Simulation summary

the bands' velocities (r2SCAN, with PBEsol's spin-orbit correction) gives BaTa4O6 [P4/mmm] (spin-orbit: if heavy) an unscreened plasma frequency (r2SCAN, spin-orbit corrected where applicable) of 3.01 eV.